| Crystal | Symmetry | System | Theory | Magnetic moment of Mn [μB] |
|---|---|---|---|---|
| Ti2CN | I41/amd | Mn on N's site, an ordered alloy | optB86b-vdW on r2SCAN geometries | 0 |